First-principles data

| formula | system | method | remark | result |
|---|---|---|---|---|
| Mg at the coincidence interface of Mo(110) with Ru(0001) | one solute atom per 1.05 nm², matched at 15:16 surface cells, rotated by 24.7°, Ru strained by 3% and 0.9% | r²SCAN | this method missed its lab check; an idealized interface, with no sites tried inside the Ru | Rice-Wang change in the work of separation per solute atom (negative if embrittling) (solute on the Ru fracture surface) -1.18 eV; change in the work of separation per area (solute on the Ru fracture surface) -0.18 J/m² |
| Mg segregated at the Σ9 (221)[1-10] symmetric tilt grain boundary in bcc Mo | areal solute density 1/0.89 nm⁻² | PBEsol | only its sign in r2SCAN was checked against measurements | Rice-Wang change in the work of separation per solute atom (negative if embrittling) (solute at its most stable site on either fracture surface) -1.32 eV |
| H at the Ir/β-Si<sub>3</sub>N<sub>4</sub> coincidence phase boundary, (111) plane of Ir against (0001) plane of β-Si<sub>3</sub>N<sub>4</sub> | areal solute density 1/1.60 nm⁻², commensurate 25:3 surface cells, θ = 30°, ε(Si<sub>3</sub>N<sub>4</sub>) = 3.2%, 3.2% | r²SCAN | this method missed its lab check; an idealized interface, with no sites tried inside the Si3N4 | Rice-Wang change in the work of separation per solute atom (negative if embrittling) (solute on the Ir fracture surface) -0.13 eV; change in the work of separation per area (solute on the Ir fracture surface) -0.01 J/m² |
| C-doped Σ13 (431)[-111] symmetric tilt grain boundary in fcc Cu | areal solute density 1/0.98 nm⁻² | PBEsol | only its sign in r2SCAN was checked against measurements | Rice-Wang change in the work of separation per solute atom (negative if embrittling) (solute left where the cleavage finds it) 0.40 eV |